Simulation summary

N on O's site near the interface of SiO2 on Si(001) (0.3 Å into the Si from interface 2, at a site bonded to 2 Si) was studied in TASK (remark: one site in one model; shallow levels aren't counted), where its charge state of lowest formation energy with E<sub>F</sub> at the silicon valence band edge equals 0.00 e and its charge state of lowest formation energy at the Si conduction band minimum equals -1 e.